Relaxed structures from a DFT study of these cases:
- MoCl5 adsorbed on a full inhibitor layer of 1-octanethiol (bound by OctSH → C8H17S* + ½ H2; 5.6 per nm²) on bare TiN(100)
- the reaction MoCl5 → MoCl4* + Cl* at a full inhibitor layer of 1-octanethiol (bound by OctSH → C8H17S* + ½ H2; 5.6 per nm²) on bare TiN(100)
- the reaction [C8H17S]* + MoCl5 → Cl* + [C8H17S]MoCl4 at a full inhibitor layer of 1-octanethiol (bound by OctSH → C8H17S* + ½ H2; 5.6 per nm²) on bare TiN(100)
- MoCl5 adsorbed on a full inhibitor layer of 1-octanethiol (bound by OctSH → C8H17S* + ½ H2; 5.6 per nm²), less one molecule per cell, on bare TiN(100)
- the reaction [C8H17S]* + MoCl5 → Cl* + [C8H17S]MoCl4 at a full inhibitor layer of 1-octanethiol (bound by OctSH → C8H17S* + ½ H2; 5.6 per nm²), less one molecule per cell, on bare TiN(100)
- the reaction MoCl5 → MoCl4* + Cl* at a full inhibitor layer of 1-octanethiol (bound by OctSH → C8H17S* + ½ H2; 5.6 per nm²), less one molecule per cell, on bare TiN(100)

They can include metastable forms and reference structures, such as a clean host or a free molecule. Learned potentials proposed many of the starting structures, and made any amorphous part.

A slab (C64ClH136N80S8Ti80), relaxed in r2SCAN+rVV10 with the first 80 atoms held:
369
Lattice="13.3585 0 0 0 13.3585 0 0 0 35" pbc="T T F"
N 0 0 6
N 6.679 0 6
Ti 4.676 0.668 6
Ti 11.355 0.668 6
N 2.672 1.336 6
N 9.351 1.336 6
Ti 0.668 2.004 6
Ti 7.347 2.004 6
N 5.343 2.672 6
N 12.023 2.672 6
Ti 3.34 3.34 6
Ti 10.019 3.34 6
N 1.336 4.008 6
N 8.015 4.008 6
Ti 6.011 4.676 6
Ti 12.691 4.676 6
N 4.008 5.343 6
N 10.687 5.343 6
Ti 2.004 6.011 6
Ti 8.683 6.011 6
N 0 6.679 6
N 6.679 6.679 6
Ti 4.676 7.347 6
Ti 11.355 7.347 6
N 2.672 8.015 6
N 9.351 8.015 6
Ti 0.668 8.683 6
Ti 7.347 8.683 6
N 5.343 9.351 6
N 12.023 9.351 6
Ti 3.34 10.019 6
Ti 10.019 10.019 6
N 1.336 10.687 6
N 8.015 10.687 6
Ti 6.011 11.355 6
Ti 12.691 11.355 6
N 4.008 12.023 6
N 10.687 12.023 6
Ti 2.004 12.691 6
Ti 8.683 12.691 6
Ti 0 0 8.112
Ti 6.679 0 8.112
N 4.676 0.668 8.112
N 11.355 0.668 8.112
Ti 2.672 1.336 8.112
Ti 9.351 1.336 8.112
N 0.668 2.004 8.112
N 7.347 2.004 8.112
Ti 5.343 2.672 8.112
Ti 12.023 2.672 8.112
N 3.34 3.34 8.112
N 10.019 3.34 8.112
Ti 1.336 4.008 8.112
Ti 8.015 4.008 8.112
N 6.011 4.676 8.112
N 12.691 4.676 8.112
Ti 4.008 5.343 8.112
Ti 10.687 5.343 8.112
N 2.004 6.011 8.112
N 8.683 6.011 8.112
Ti 0 6.679 8.112
Ti 6.679 6.679 8.112
N 4.676 7.347 8.112
N 11.355 7.347 8.112
Ti 2.672 8.015 8.112
Ti 9.351 8.015 8.112
N 0.668 8.683 8.112
N 7.347 8.683 8.112
Ti 5.343 9.351 8.112
Ti 12.023 9.351 8.112
N 3.34 10.019 8.112
N 10.019 10.019 8.112
Ti 1.336 10.687 8.112
Ti 8.015 10.687 8.112
N 6.011 11.355 8.112
N 12.691 11.355 8.112
Ti 4.008 12.023 8.112
Ti 10.687 12.023 8.112
N 2.004 12.691 8.112
N 8.683 12.691 8.112
N 6.673 0.004 10.241
Ti 4.646 0.648 10.218
Ti 11.357 0.677 10.236
Ti 0.658 1.992 10.239
Ti 7.368 2.008 10.244
N 5.345 2.667 10.239
Ti 10.004 3.33 10.233
Ti 3.331 3.364 10.207
Ti 6.004 4.689 10.214
Ti 12.705 4.681 10.226
Ti 1.987 6.016 10.237
Ti 8.696 5.999 10.229
Ti 4.672 7.338 10.211
Ti 11.341 7.341 10.237
Ti 0.689 8.696 10.236
Ti 7.353 8.662 10.213
N 5.338 9.35 10.239
Ti 3.325 10.045 10.241
Ti 10.034 10.027 10.228
Ti 6.008 11.356 10.218
Ti 12.686 11.352 10.245
Ti 2.026 12.696 10.234
Ti 8.682 12.674 10.215
N 2.666 1.35 10.271
N 9.35 1.325 10.268
N 12.018 2.678 10.273
N 1.334 4.002 10.268
N 8.006 4.007 10.27
N 10.692 5.33 10.269
N 3.997 5.356 10.26
N 6.685 6.668 10.256
N 13.353 6.694 10.273
N 2.678 8.02 10.275
N 9.349 8.019 10.267
N 12.029 9.343 10.268
N 1.332 10.702 10.283
N 8.013 10.673 10.251
N 4.014 12.02 10.27
N 10.686 12.03 10.271
N 0.004 13.351 10.275
Ti 5.351 2.678 12.219
N 3.394 3.386 12.22
N 12.753 4.708 12.249
N 4.734 7.364 12.248
N 7.286 8.631 12.246
Ti 5.344 9.349 12.225
Ti 6.667 13.35 12.236
N 4.679 0.697 12.337
N 11.412 0.693 12.282
N 0.609 1.975 12.311
N 9.944 3.299 12.293
N 5.941 4.654 12.264
N 1.942 5.988 12.302
N 8.739 6.035 12.269
N 11.282 7.307 12.276
N 0.739 8.723 12.282
N 10.07 10.04 12.283
N 6.034 11.337 12.319
N 12.617 11.318 12.288
N 8.611 12.638 12.258
N 2.077 12.737 12.263
Ti 9.338 1.326 12.379
Ti 2.675 1.367 12.378
N 7.335 1.997 12.43
Ti 12.021 2.691 12.376
Ti 1.36 3.986 12.377
Ti 8.002 4.013 12.38
Ti 10.7 5.323 12.368
Ti 3.986 5.396 12.368
Ti 6.697 6.632 12.359
Ti 13.351 6.708 12.371
Ti 2.689 8.009 12.397
Ti 9.325 8.046 12.351
Ti 12.034 9.338 12.376
N 3.343 10.02 12.381
Ti 1.348 10.722 12.391
Ti 8.018 10.669 12.355
Ti 10.663 12.047 12.364
Ti 0.004 13.347 12.392
Ti 4.039 12.038 12.493
S 10.104 0.207 14.517
S 2.351 2.815 14.498
S 11.635 4.142 14.503
S 7.539 5.415 14.512
S 3.54 6.876 14.547
S 12.796 8.167 14.514
S 8.663 9.605 14.515
S 0.819 12.184 14.506
H 6.558 8.452 14.797
Cl 4.337 12.07 14.804
H 5.492 4.203 14.969
H 10.75 6.962 14.983
H 8.049 12.391 15.031
H 1.509 5.709 15.144
H 12.192 10.924 15.094
H 0.429 1.557 15.226
H 9.686 2.908 15.206
C 7.166 9.116 15.428
C 6.239 4.727 15.579
C 11.408 7.624 15.56
H 6.576 10.016 15.626
C 12.887 11.58 15.632
C 8.725 13.049 15.591
C 1.176 2.181 15.728
C 10.411 3.554 15.711
C 2.222 6.338 15.69
H 10.827 8.517 15.804
H 8.166 0.589 15.872
H 5.723 5.575 16.035
H 1.688 7.241 15.996
H 12.316 12.451 15.966
H 0.653 3.048 16.138
H 9.871 4.435 16.065
H 7.222 2.907 16.191
H 2.354 0.508 16.393
H 8.082 7.48 16.447
H 0.673 9.957 16.449
H 11.54 1.9 16.487
H 9.803 11.439 16.495
H 3.228 4.657 16.575
H 12.357 5.98 16.559
C 6.816 3.816 16.651
C 7.551 8.4 16.71
C 1.889 1.401 16.824
C 11.889 6.933 16.825
C 0.165 10.857 16.811
C 9.269 12.338 16.821
C 11.08 2.82 16.863
C 2.773 5.599 16.901
H 5.61 7.516 17.049
H 7.665 4.32 17.129
H 2.7 2.015 17.232
H 0.94 11.498 17.245
H 4.956 2.906 17.258
H 11.893 3.438 17.264
H 12.668 7.544 17.294
H 8.262 9.022 17.266
H 10.01 12.984 17.305
H 9.957 6.124 17.371
H 3.571 6.196 17.358
H 7.451 11.308 17.363
H 0.128 0.389 17.54
H 0.867 4.768 17.486
H 11.737 9.835 17.465
H 9.273 1.89 17.58
C 6.37 8.069 17.613
C 5.786 3.46 17.715
C 10.766 6.706 17.832
C 8.201 11.953 17.836
C 0.931 1.018 17.945
C 1.695 5.323 17.947
H 5.884 8.995 17.945
C 12.511 10.49 17.888
C 10.098 2.493 17.98
H 5.352 4.387 18.112
H 10.318 7.671 18.103
H 11.986 11.396 18.219
H 7.662 12.85 18.168
H 0.439 1.923 18.324
H 9.641 3.422 18.344
H 1.265 6.275 18.284
H 6.773 1.707 18.487
H 7.252 6.306 18.464
H 9.351 10.355 18.702
H 11.203 0.831 18.795
H 2.622 3.586 18.82
H 11.675 5.022 18.811
C 6.833 7.259 18.817
H 0.287 8.886 18.774
H 2.083 12.738 18.75
C 6.375 2.658 18.865
C 8.806 11.245 19.042
C 1.602 0.298 19.107
C 11.259 5.999 19.086
C 13.154 9.815 19.092
C 10.739 1.76 19.15
C 2.213 4.548 19.152
H 7.237 3.199 19.279
H 7.667 7.786 19.3
H 4.921 6.449 19.391
H 2.411 0.927 19.501
H 12.096 6.567 19.512
H 0.596 10.458 19.478
H 9.563 11.896 19.499
H 4.52 1.829 19.565
H 11.564 2.366 19.551
H 3.055 5.094 19.597
H 7.018 10.207 19.643
H 9.341 5.255 19.738
H 0.308 3.764 19.783
H 11.354 8.885 19.825
H 13.177 12.699 19.841
H 8.921 0.855 19.857
C 5.76 6.98 19.857
C 5.372 2.386 19.975
C 7.789 10.841 20.1
C 1.156 4.306 20.222
C 10.195 5.804 20.157
H 5.35 7.93 20.225
C 12.167 9.513 20.211
C 0.627 13.333 20.231
C 9.752 1.445 20.265
H 4.964 3.339 20.336
H 9.797 6.782 20.462
H 11.69 10.449 20.532
H 7.268 11.735 20.466
H 0.142 0.902 20.561
H 9.304 2.379 20.627
H 0.751 5.269 20.56
H 6.676 5.205 20.651
H 6.374 0.664 20.79
H 8.914 9.194 20.908
C 6.295 6.164 21.026
C 5.961 1.616 21.148
H 2.091 2.569 21.087
H 11.12 4.088 21.063
H 13.243 7.874 21.101
H 1.747 11.716 21.118
H 10.84 13.13 21.077
C 8.419 10.104 21.274
C 10.372 0.698 21.437
C 1.683 3.531 21.422
C 10.727 5.064 21.377
C 12.804 8.831 21.414
C 1.267 12.652 21.432
H 7.164 6.68 21.458
H 6.813 2.174 21.559
H 4.402 5.397 21.686
H 9.217 10.722 21.707
H 4.115 0.771 21.834
H 11.586 5.612 21.785
H 0.282 9.441 21.778
H 2.074 13.287 21.819
H 11.191 1.296 21.858
H 2.528 4.075 21.864
H 6.619 9.129 21.925
H 13.16 2.714 22.066
H 8.829 4.322 22.064
C 5.271 5.904 22.121
H 8.56 13.119 22.108
H 10.974 8.003 22.176
H 12.836 11.718 22.171
C 4.95 1.344 22.253
C 7.423 9.732 22.364
C 9.37 0.365 22.534
C 0.634 3.284 22.498
C 9.694 4.858 22.475
H 4.902 6.861 22.508
H 4.523 2.294 22.594
C 11.822 8.588 22.552
C 0.276 12.365 22.553
H 6.947 10.644 22.742
H 0.207 4.242 22.815
H 9.312 5.833 22.8
H 13.145 13.301 22.846
H 8.9 1.291 22.884
H 6.201 4.105 22.895
H 11.403 9.548 22.876
H 5.958 12.989 23.117
H 8.528 8.047 23.161
C 5.836 5.068 23.263
C 5.547 0.593 23.434
H 1.621 1.583 23.413
H 10.627 3.118 23.37
H 12.862 6.906 23.442
H 10.467 12.056 23.386
C 8.065 8.972 23.516
H 1.408 10.78 23.508
C 1.193 2.544 23.706
C 10.252 4.1 23.671
H 6.678 5.578 23.738
C 12.451 7.875 23.741
C 9.998 12.99 23.711
C 0.923 11.723 23.772
H 6.363 1.163 23.887
H 5.086 4.87 24.031
H 8.85 9.568 23.989
H 11.085 4.644 24.123
H 10.775 0.239 24.181
H 4.803 0.4 24.209
H 1.988 3.124 24.184
H 13.271 8.463 24.161
H 1.688 12.377 24.198
H 7.336 8.707 24.283
H 9.494 3.946 24.443
H 0.423 2.352 24.456
H 11.725 7.698 24.536
H 9.256 12.744 24.474
H 0.19 11.513 24.554

A molecule (C8Cl4H17MoS, net moment 1 μB), relaxed in r2SCAN+rVV10:
31
C8Cl4H17MoS
C -1.752 -2.911 4.394
C -2.088 -2.276 3.052
C -0.947 -1.434 2.495
C -1.273 -0.791 1.153
C -0.131 0.05 0.597
C -0.462 0.694 -0.744
C 0.694 1.523 -1.295
C 0.329 2.157 -2.628
S 1.676 3.18 -3.311
H -2.581 -3.509 4.776
H -1.52 -2.148 5.141
H -0.88 -3.564 4.31
H -2.346 -3.056 2.328
H -2.981 -1.649 3.153
H -0.053 -2.06 2.391
H -0.687 -0.652 3.219
H -2.166 -0.164 1.258
H -1.533 -1.573 0.429
H 0.762 -0.576 0.486
H 0.132 0.831 1.32
H -0.723 -0.086 -1.469
H -1.351 1.326 -0.635
H 0.969 2.304 -0.58
H 1.573 0.887 -1.429
H -0.494 2.867 -2.513
H 0.047 1.41 -3.369
Mo 3.291 2.02 -4.337
Cl 4.385 4.045 -4.573
Cl 4.9 1.281 -2.943
Cl 2.172 -0.005 -4.105
Cl 3.037 1.878 -6.573
